Sc₄SbPTe₂ (P2/m, monoclinic)
functional: DFT (r2SCAN)
ρλ along the worst axis: 32.9 ×10⁻¹⁶ Ω m²

Nb2InC MAX phase (P63/mmc)
functional: DFT (r2SCAN)
ρλ along the worst axis: 23.7 ×10⁻¹⁶ Ω m²

Zn-Ga compound Zn₅Ga₄ (I4/mmm, tetragonal)
functional: DFT (r2SCAN)
ρλ along the worst axis: 7.83 ×10⁻¹⁶ Ω m²

Ba2Sr7Ca3 (P2/m)
functional: DFT (r2SCAN)
ρλ along the worst axis: 146 ×10⁻¹⁶ Ω m²
current spin polarization: 5 %

Zr-Ag-Zn compound Zr₃Ag₂Zn (P4/mmm, tetragonal)
functional: DFT (r2SCAN)
ρλ along the worst axis: 31.1 ×10⁻¹⁶ Ω m²
current spin polarization: -6 %

La4Ru2Sn (Cc)
functional: DFT (r2SCAN)
ρλ along the worst axis: 149 ×10⁻¹⁶ Ω m²

calcium indium bismuth nitride Ca₂InBiN (P4/mmm, tetragonal)
functional: DFT (r2SCAN)
ρλ along the worst axis: 45.6 ×10⁻¹⁶ Ω m²

Y-Rh-Ga compound Y₂RhGa (P2₁/m, monoclinic)
functional: DFT (r2SCAN)
ρλ along the worst axis: 24.8 ×10⁻¹⁶ Ω m²

Ta-Mn-Ru compound Ta₅Mn₄Ru (P4/mmm, tetragonal)
functional: DFT (r2SCAN)
ρλ along the worst axis: 27.0 ×10⁻¹⁶ Ω m²

La2CrC2 (C2/m)
functional: DFT (r2SCAN)
ρλ along the worst axis: 98.4 ×10⁻¹⁶ Ω m²

iridium palladium arsenide IrPdAs (P4/nmm, tetragonal)
functional: DFT (r2SCAN)
ρλ along the worst axis: 43.4 ×10⁻¹⁶ Ω m²

Sr2Ni3RhSn4 (P-4m2)
functional: DFT (r2SCAN)
ρλ along the worst axis: 33.4 ×10⁻¹⁶ Ω m²

niobium tin antimonide NbSnSb (Fmmm, orthorhombic)
functional: DFT (r2SCAN)
ρλ along the worst axis: 35.0 ×10⁻¹⁶ Ω m²

Sc-Zn-Ga compound Sc₅Zn₂Ga₅ (Immm, orthorhombic)
functional: DFT (r2SCAN)
ρλ along the worst axis: 33.3 ×10⁻¹⁶ Ω m²

Sc-Ni-Rh compound ScNi₂Rh (P4/mmm, tetragonal)
functional: DFT (r2SCAN)
ρλ along the worst axis: 10.1 ×10⁻¹⁶ Ω m²
current spin polarization: -9 %

Hf6C5 (C2/m)
functional: DFT (r2SCAN)
ρλ along the worst axis: 29.4 ×10⁻¹⁶ Ω m²